Simulation summary

HfO2/SiO2 gate stack on Si(001), O atom (bonded to 1 P at 1.63 Å and 1 Si at 1.65 Å with an angle of 153°; bonded to the added P; at the Si/SiO2 interface at the channel's lower face) at a Si dangling bond (backed by two Si and one O) with P in place of the Si (charge 0; 0.4 Å into the Si from the Si/SiO2 interface at the channel's lower face) in a stack; PBEsol ΔSCF on HSE06 geometries (remark: atoms' shifts narrowly missed their lab check; one small model of the interface); EB(O 1s, with defect) − EB(O 1s, same atom without defect) 0.19 eV; initial-state contribution to the O 1s core-level shift relative to the same atom without the defect 0.41 eV; screening part of the defect-induced O 1s core-level shift (same atom, with vs. without the defect) -0.22 eV
amorphous 1:3:6 indium-gallium-zinc oxide, Zn atom (bonded to 4 O; 3.60 Å from the defect) at interstitial H (charge -1; as H on metal; nearest metals Zn at 1.6 Å, Zn at 1.9 Å, Zn at 2.7 Å, Ga at 2.9 Å and Zn at 3.3 Å); HSE06 on r2SCAN geometries (remark: such values missed their lab check; a learned potential made the glass; usually not the lowest form at this charge; includes a lasting rearrangement of the glass); C_Q (e²qQ/h) of ⁶⁷Zn 28.0 MHz
Al3Cu2 [P-3m1], unsupported (11-20) film with a thickness of 1.23 nm, made, 6-layer slab; PBEsol on rescaled r2SCAN geometries (remark: this method missed its lab check on elements' work functions); electron work function 4.52 eV
amorphous In-Ga-Zn oxide (In:Ga:Zn = 4:2:3), Ga atom (with a share of the trapped electrons; neighbours O at 1.84, 1.90 and 2.02 Å; nearest metal Zn at 2.50 Å; 1.49 Å from the defect) at an O vacancy (charge 0; the missing O was bonded to 1 In, 1 Ga and 2 Zn; nearest metals Ga at 1.5 Å, Zn at 1.7 Å, Zn at 2.1 Å, In at 2.4 Å and Zn at 3.4 Å); r2SCAN ΔSCF (remark: not checked against measurements; a learned potential made the glass); ΔBE(Ga 2p) relative to the Ga mean in the defect-free film -0.45 eV
reaction Al(CH3)3* → Al(CH3)2* + CH3* on Al/Co-terminated CoAl(110) precovered with 6.6 CO per nm², slab cell with a surface area of 0.91 nm²; r2SCAN+rVV10//rev-vdW-DF2 (remark: the same calculation in rev-vdW-DF2 missed its lab check on clean surfaces' barriers; the layer rearranges into a higher form than its reference, and a lower one may exist; no saddle, as the path falls straight to the products; the slab's lower magnetic state isn't used; DFT didn't follow the whole path; the top lies below the separated reactants or products); height of the proposed path's energy maximum above the individually adsorbed products 1.06 eV; peak energy of the proposed reaction pathway with respect to the gaseous reactant -1.00 eV
gaseous AlMe2(GeH3), name: (germyl)dimethylaluminium; G0W0@ωB97X-D3(BJ)//ωB97X-D3(BJ); binding energy of occupied level 1 counted down from the HOMO, degenerate levels counted once 9.4 eV
Al/Ru-terminated RuAl(110) with one Ru atom 2.1 Å below the surface replaced by Rh; RPBE on rescaled rev-vdW-DF2 geometries (remark: the same calculation in rev-vdW-DF2 missed its lab check on pure metals); substitutional formation energy E_form (Rh supplied by solid rhodium, Ru removed to solid ruthenium) -0.95 eV; ΔE_seg (this site minus the equivalent site at 4.2 Å depth) 0.02 eV
C [Fd-3m], O on C's site next to a vacancy of C, in its lowest form at each charge; HSE06; formation energy change ΔE_form of the defect in charge state 0 for a -1.5% hydrostatic change in cell volume 15 meV; formation energy change ΔE_form of the defect in charge state 0 for a +1.5% hydrostatic change in cell volume -26 meV; formation energy shift for q = 0 under -2% in-plane biaxial strain on (001), energetically preferred orientation -28 meV; formation energy shift for q = 0 under +2% in-plane biaxial strain on (001), energetically preferred orientation -122 meV; E_form(ε = -1%) − E_form(ε = 0), uniaxial σ ∥ [110], q = 0, lowest-energy orientation -27 meV; E_form(ε = +1%) − E_form(ε = 0), uniaxial σ ∥ [110], q = 0, lowest-energy orientation -47 meV
RuO2 (110) surface, no adsorbates, etch step CHF3(g) → CHF2 (on 1 O and 1 Ru) + F (on 1 Ru) (CHF3 breaking its C-F bond), 1.18 nm² slab cell; rev-vdW-DF2//r2SCAN+rVV10 (remark: not checked against measurements; its electronic state is in doubt; r2SCAN+rVV10's magnetism here may be an artefact); energy of adsorption before the reaction step (negative if bound) -0.59 eV; reaction energy relative to the separated reactants -1.76 eV
splitting of surface-bound SiH3N(CH3)2 into surface-bound SiH2N(CH3)2 and H on the Co/Si-terminated (100) face of CoSi already carrying 8.5 adsorbed chlorine atoms per square nanometer, slab cell with a surface area of 1.17 nm²; rev-vdW-DF2 (remark: the surface itself rearranges; the layer rearranges into a higher form than its reference, and a lower one may exist); r(Si···H) of the scissile bond in the transition structure 2.44 angstrom; ν_imag of the transition state (magnitude, slab frozen) 489 cm^-1; Q_ads^TS (Bader, net) 0.21 e; ZPE correction to the forward barrier -0.05 eV
1.7 HF nm⁻² on initially bare hexagonal La2O3(0001), reaction HF(g) → HF(surface, split or whole), 1.20 nm² slab cell; rev-vdW-DF2//r2SCAN+rVV10 (remark: not checked against measurements; a rebuilt layer, which a real surface needn't reach); mean reaction energy between zero coverage and this coverage -1.66 eV; mean energy change of the reaction on going from 0.8 nm⁻² to this coverage -1.82 eV
R3m InGaZnO4 with 25% of the Zn atoms replaced by Tl (3.1×10²¹ cm⁻³), Ga/Zn layer-ordered crystal, periodic neutral dopants, pristine r2SCAN cell, no SOC; r²SCAN (remark: not checked against measurements; its carriers are neither clearly free nor bound); mean energy of the Tl s level in the conduction band (above the valence band edge) 2.95 eV; bottom of the Tl s level in the conduction band (above the valence band edge) 2.36 eV; top of the Tl s level in the conduction band (above the valence band edge) 3.20 eV; filling of the Tl s level in the conduction band 34 %; share on Tl of the Tl s level in the conduction band 34 %
monoclinic (P21/c) ZrO2 with Mg on 6.25% of the cation sites and Ta on 12.5% of the cation sites, stress-free, one quasi-random Zr26Ta4Mg2O64 cell; HSE06; mean static dielectric constant at fixed strain 19.9; smallest principal component of the clamped static dielectric tensor 16.7; middle principal static relative permittivity at fixed strain 20.5; highest principal static relative permittivity at constant strain 22.5
Nb/m-HfO2(-111) (single adatom, clean surface), unreacted with the surface; r2SCAN+rVV10 (remark: this method missed its lab check; rests on an intact structure that is metastable against reacting with the surface); binding energy relative to the free atom (positive = bound) 2.75 eV
thermal ALD of TiSi2 on Si-terminated C49-TiSi2(021) (axes a < c < b) from Ti(CH3)2Cp2, then Si2Cl6, then H2, doses: 10 Pa for 2 s then 100 Pa for 10 s then 100 Pa for 10 s, with 5 s purges; a mean-field microkinetic model on optB88-vdW//rev-vdW-DF2 (worse than guessing on published processes) (remark: this model missed its lab check; the model has no sink for the precursor's carbon, so any that stays limits growth; no growth of TiSi2, with solid SiC favoured; that may be false, as this functional puts deposition too far uphill); net Si growth per cycle at 400 °C 0.00 atoms/nm²; net Ti growth per cycle at 400 °C 0.013 atoms/nm²
rutile stannic oxide [P42/mnm], vanadium substitutional on tin, charge 0, spin 1/2, about D2h symmetry, nucleus: Sn with 6 O at 2.06 to 2.08 Å, 3.7 Å from the atom with the most spin, mean of 4 alike; PBEsol on HSE06 geometries; ∫(ρ↑ − ρ↓) dV over the atom's Voronoi cell 0.001 electrons
single-layer SiS with the SnS-type structure, polar shift rotated to zigzag, polar-phase lattice parameters; PBEsol (remark: not checked against measurements; the gap closes away from the polar form, so it's sensitive to the k-mesh; the gap closes, so it's sensitive to the k-mesh); energy referenced to the polar state 944.43 meV per 4-atom cell
O2 adsorbed on Rh(211) with an O precoverage of 7.5 nm⁻², slab cell with a surface area of 1.07 nm²; r2SCAN+rVV10//rev-vdW-DF2 (remark: the same calculation in rev-vdW-DF2 missed its lab check on clean surfaces; an adsorbed state may be short-lived; the slab's lower magnetic state isn't used); adsorption energy ΔE_ads (exothermic negative) -1.16 eV
cubic zinc sulphide, manganese substitutional on zinc, each chemical potential set to the energy per atom of the pure element; HSE06 (remark: a hybrid suits this metal reservoir poorly; not checked against measurements); midgap formation energy -0.84 eV; favoured charge state with the Fermi energy at the middle of the band gap 0.00 e; E_f(q = 0, EF = E_VBM) -0.84 eV
second transition structure in the aqueous cleavage of the silicon-silicon bond of SiH2(SiH3)-SiH3 (a cluster model of silicon) by OH⁻, 4 further explicit waters, etchant at 1 mol/L, associative path; at this point: Si-Si breaks; ωB97M-V/SMD//B3LYP-D4; Si-Si Wiberg bond order (bond to the leaving group) 0.05; IAO charge on the central Si atom 0.83 e; net atomic charge of the leaving Si from IAO population analysis -0.29 e
interstitial N near the interface of SiO2 on Si(001) (model 2), 1.3 Å into the Si from interface 1, bonded to 3 Si at charge +1, bonded to 3 Si at charge -1; HISS (remark: one site in one model; includes a wider rearrangement of the stack; the defect moves or rebonds away from this site; the same calculation in HSE06 missed its lab check); U_eff (q = 0) 0.08 eV
4H-silicon carbide, defect pair of a titanium substitutional on silicon and nitrogen at an interstitial site, 4H polytype, charge +2, spin 1/2, on the quasi-cubic site of Si, about Cs symmetry, nucleus: C with 3 Si at 1.85 to 1.87 Å and 1 Ti at 1.96 Å, 2.71 Å from the atom with the most spin, mean of 2 alike; HSE06; carbon-13 contact hyperfine coupling 11.0 MHz; b(¹³C) (where A∥ = a + 2b) 3.71 MHz; ∫(ρ↑ − ρ↓) dV over the atom's Voronoi cell 0.030 electrons; atomic s spin population ρs (PAW sphere) 0.002 electrons; p-orbital spin population in the atom's PAW sphere 0.017 electrons
bilayer of WSiGeN4 (N-Ge-N-W-N-Si-N from the bottom) on WSi2N4 with its upper layer shifted 1/6 of the cell's long diagonal from AbBcBbA AcCbCcA stacking, sites lettered from the bottom, anions in capitals, strained to a common lattice, AbBcBbA BaAcAaB is at 1/3; r2SCAN+rVV10 (remark: not checked against measurements); total energy minus that of the AbBcBbA BaAcAaB stacking 55.60 meV per unit cell; vertical distance between the nearest atomic planes of adjacent layers 3.173 angstrom; out-of-plane potential difference (top minus bottom, in vacuum) 556.7 mV
InAl3P4 [P-43m], Rh on Al's site, an ordered alloy; DD-RSH-CAM; closest rhodium–phosphorus distance, charge state +2 2.26 angstrom; off-center displacement of Rh (charge state +2) 0.01 angstrom; closest rhodium–phosphorus distance, charge state +1 2.30 angstrom; off-center displacement of Rh (charge state +1) 0.02 angstrom; closest rhodium–phosphorus distance, charge state 0 2.31 angstrom; off-center displacement of Rh (charge state 0) 0.11 angstrom
Si/Ti-terminated TiSi(210) with one Ti atom 0.4 Å below the surface replaced by Zr, lattice constants b < c < a; rev-vdW-DF2; signed vertical distance of Zr above the clean slab's top atoms -0.22 angstrom; distance of Zr from the ideal lattice position 0.21 angstrom; minimum Zr–Si interatomic distance 2.60 angstrom; minimum Zr–Ti interatomic distance 3.19 angstrom; Bader effective charge of Zr 1.20 e; maximum host-atom displacement 0.12 angstrom
the gas-phase ligand exchange SnH3(CH3) + BH3 → SnH4 + BH2CH3; r2SCAN-D4//ωB97X-D3(BJ) (remark: not checked against measurements); enthalpic barrier at 298 K from infinitely separated reactants along the singlet reaction path 24.3 kJ mol⁻¹
wurtzite GaN [P63mc], Zn on Ga's site next to Zn on Ga's site, charge 0, spin 1, about Cs symmetry; DD-PBE0 on HSE06 geometries (remark: probably depends on the cell's size); total spin population on the Ga atoms -0.06 electrons; total spin population on the N atoms 1.97 electrons; total spin population on the Zn atoms 0.09 electrons
amorphous Ga-Zn-O with Ga:Zn = 5:1, O atom (bonded to 3 Ga at 1.82 to 1.88 Å), defect-free, melt-quenched sample 7; r²SCAN (remark: such values missed their lab check; a learned potential made the glass); ¹⁷O C_Q 5.40 MHz; EFG asymmetry parameter η 0.40
the reaction H2* → 2 H* on Mo(321) precovered with 2.7 CH2CHCH2 per nm², 1.11 nm² cell; harmonic transition-state theory on RPBE//rev-vdW-DF2; log₁₀ of the forward rate constant kf (s⁻¹) at 200 °C 12.8; log₁₀ of the forward rate constant kf (s⁻¹) at 300 °C 12.8; log₁₀ of the forward rate constant kf (s⁻¹) at 400 °C 12.8; base-10 logarithm of the per-site reverse rate constant in s⁻¹ at 300 °C and unit coverages 3.6; base-10 logarithm of the reaction probability per incident gas molecule at 300 °C, if not blocked by the layer -1.6
OH-terminated m-ZrO2(001) (7.5 bridging OH nm⁻²), C atom (in C6H18N3Zr; bonded to 3 H and N; one of 6 alike) of the adsorbed product of the step O-H* + Zr(NMe2)4 → O-Zr(NMe2)3* + HNMe2, coverage = 0.93/nm2; HSE06 ΔSCF on r2SCAN+rVV10 geometries (remark: its lab check passed, but had no case like this; the product may have lower forms); C 1s binding energy (referenced to the vacuum level of the adsorbate-free surface, calibrated to one measured line) 290.48 eV
BaTiO3-based perovskite alloy with 1 Zn on the Ti sublattice and 2 La on the Ba sublattice per 8 formula units, clamped single-domain crystal at 0 K, lowest-energy atomic arrangement found, optimized at zero stress, space group Cm, referred to pseudocubic axes a ≤ b ≤ c; PBEsol (remark: the same calculation in r2SCAN+rVV10 missed its lab check; the cell is polar, so this may be a frozen ferroelectric's response); mean static relative permittivity 151; a-axis static dielectric constant 344; static εr along b 54.3; static εr along c 54.3
2H-MoTe2 [P63/mmc], interstitial W; r2SCAN+rVV10 with HSE06 band edges (remark: a lower state may be missing; spin-orbit coupling matters here, and is left out; less sure for a partly filled d or f shell; a charge may not be stable); (+1/+2) level relative to the valence band maximum 0.20 eV; (+1/+2) level's depth below the conduction band minimum 0.99 eV